Simulation summary

[WC] Ga₅AlAsSb₅ in Cm, #8, Sn_Ga center (site 4 of 5), doped with 6.67% tin: computed ε(lowest unoccupied) − ε(highest occupied) = 0.000 eV
[GGA-PBEsol] cubic InAs in F4̄3m, #216, Ge_As center, sublattice concentration 1/16: computed ε(lowest unoccupied) − ε(highest occupied) = 0.000 eV